crystal  symmetry  system  functional  remark  result
LaIn2  Cmmm  -  GAM  doubtful: it relaxed to a cell whose proportions differ from the given one's by over 8%  ΔE<sub>f</sub> -0.4 eV/atom
scandium vanadium cobalt oxide (ScV<sub>3</sub>CoO<sub>8</sub>)  Cc, no. 9  -  PBE+U  -  highest spin magnetic moment among all atomic sites 2.680 Bohr magnetons
InGaAl5P7  R3m, no. 160  -  DD-r2SCANH  -  calculated VBM–CBM gap 2.0 eV
ordered BaPdSe<sub>0.5</sub>S<sub>1.5</sub>  Ima2, no. 46  -  MACE-MPA-0+D3(BJ) (machine-learned potential)  -  aggregate shear-wave velocity V<sub>S</sub> 1.790 km s⁻¹; Debye temperature from elastic constants 203.3 K
β1-Cu3Al  Fm-3m  +1.5% biaxial strain in the (110) plane  EAM (force field)  -  cell volume per atom 11 Å3/atom
Cu5Al3  P3m1  -  EAM (force field)  -  cell volume per atom 14 Å3/atom
Nb3Si2  P4/mbm  -  WC  -  D(E) averaged from about 0.2 eV below to about 0.2 eV above E<sub>F</sub> 0.697 states/eV per atom
C4H8N3O4P  P1  at 3 GPa  MN12-SX  -  calculated VBM–CBM gap 4.6 eV
cesium sodium hafnium selenide (Cs<sub>2</sub>Na<sub>2</sub>HfSe<sub>4</sub>)  C222, no. 21  on the lattice of Cs2Ag2HfSe4  DFT-r2SCAN  -  average nearest-neighbour interatomic distance 2.810 Å; mean bond length between the Na site and its 4 nearest neighbours 2.738 Å
calcium silver selenide (CaAg<sub>2</sub>Se<sub>2</sub>)  P-3m1, no. 164  -  PBEsol+D3(BJ)  doubtful: it includes the strain energy of another functional's geometry  ΔE<sub>f</sub> -0.8 eV/atom
CePtGa2  Cmcm  -  DFT-r2SCAN  doubtful: the average over energy may be far from the value at the Fermi level itself, and can even change the other way  D(E) averaged from about 0.2 eV below to about 0.2 eV above E<sub>F</sub> 1.115 states/eV per atom
calcium zinc germanide (CaZnGe)  P6<sub>3</sub>/mmc, no. 194  -  DFT-PBEsol  -  ΔE<sub>f</sub> -0.6 eV/atom
Mn-Pt-Al compound Mn<sub>6</sub>PtAl  Pm-3, no. 200  -  r2SCAN+rVV10  -  D(E) averaged from about 0.2 eV below to about 0.2 eV above E<sub>F</sub> 0.570 states/eV per atom; near-E<sub>F</sub> spin polarization -36.28 %; highest spin magnetic moment among all atomic sites 3.753 Bohr magnetons
cesium hexafluororhenate(IV)  P-3m1, no. 164  -  DFT-r2SCAN  -  calculated VBM–CBM gap 2.6 eV
PtSnS<sub>2</sub>Te<sub>2</sub>  Imm2, no. 44  -1% uniaxial strain along [010]  DFT-HSE06  doubtful  calculated minimum direct band gap 0.285 eV
tungsten diarsenide  C2/m, no. 12  -  RPA@r2SCAN  -  ΔE<sub>f</sub> -0.1 eV/atom
calcium cobalt ruthenium germanide (CaCoRuGe<sub>2</sub>)  C2, no. 5  -  SevenNet-0 (machine-learned potential)  -  G<sub>VRH</sub> 30.81 GPa; modulus of elasticity (Hill average) 83.28 GPa; highest Γ-point phonon frequency of the simulation cell 261.8 cm^-1; energy per atom referenced to the I-4m2 atomic arrangement 3.111 meV per atom; ν<sub>H</sub> 0.352; longitudinal wave speed c<sub>L</sub> in a polycrystal 4.546 km s⁻¹
NbMnIn  P63/mmc  -  HISS  -  D(E) averaged from about 0.2 eV below to about 0.2 eV above E<sub>F</sub> 0.362 states/eV per atom; highest spin magnetic moment among all atomic sites 4.123 Bohr magnetons
ZrHfSeO<sub>5</sub>  Pm, no. 6  -  rev-vdW-DF2  -  calculated minimum direct band gap 1.052 eV
Sc-Ru-Pt compound Sc<sub>2</sub>RuPt  Fm-3m, no. 225  -  vdW-DF-C09  -  bulk elastic modulus 165 GPa
Co-Ni-Sn compound CoNi<sub>2</sub>Sn<sub>8</sub>  P-1, no. 2  -  DFT (LDA)  -  cell volume per atom 21 Å3/atom
Fe-Ni-Sn compound Fe<sub>2</sub>NiSn<sub>3</sub>  Cmmm, no. 65  -  PBEsol+SOC  -  D(E) averaged from about 0.2 eV below to about 0.2 eV above E<sub>F</sub> 0.738 states/eV per atom; highest spin magnetic moment among all atomic sites 1.715 Bohr magnetons; maximum on-site orbital magnetic moment (absolute value) 0.075 Bohr magnetons
scandium gallium nitride (Sc<sub>6</sub>Ga<sub>2</sub>N)  Fm-3m, no. 225  -  DFT-PBEsol  -  cell volume per atom 18 Å3/atom
Li3MoO3Cl3  R3  -  DFT-r2SCAN  -  calculated minimum direct band gap 2.911 eV
Ga2Al2PAs3  P3m1  -1% uniaxial strain along [0001]  SCAN  -  cell volume per atom 22 Å3/atom
scandium cobalt gallium germanide (Sc<sub>3</sub>CoGa<sub>3</sub>Ge<sub>2</sub>)  P-62m, no. 189  -  DFT-PBEsol  -  ΔE<sub>f</sub> -0.7 eV/atom
Hf4N3  C2/m  -3% biaxial strain in the (001) plane, other dimensions held  DFT-HSE06  -  calculated VBM–CBM gap 0.0 eV
NiCu6Al7  P2/m  -  DFT-PBEsol  doubtful  D(E) averaged from about 0.4 eV below to about 0.4 eV above E<sub>F</sub> 0.237 states/eV per atom
Nb2MoO8  Cmm2  -2.4% uniaxial strain along [010]  DFT-PBEsol  -  calculated VBM–CBM gap 1.3 eV
LiClF  I4/mmm, no. 139  -  HSEsol  -  calculated VBM–CBM gap 2.7 eV
Ti-Ni-Zn compound TiNiZn<sub>5</sub>  P4/mmm, no. 123  +2.4% biaxial strain in the (001) plane  DFT-PBEsol  -  cell volume per atom 15 Å3/atom
Fe2Te3O12  P21/c  -  CHGNet 0.3.0 (machine-learned potential)  not the ground state  minimum optical phonon frequency ω<sub>min</sub> at the Γ point (imaginary modes negative) 11.47 cm^-1